| Crystal | Symmetry | Theory | Calculated energy gap [eV] |
|---|---|---|---|
| AgGaOS | P2_1/c, no. 14 | r2SCAN meta-GGA | 1.26 |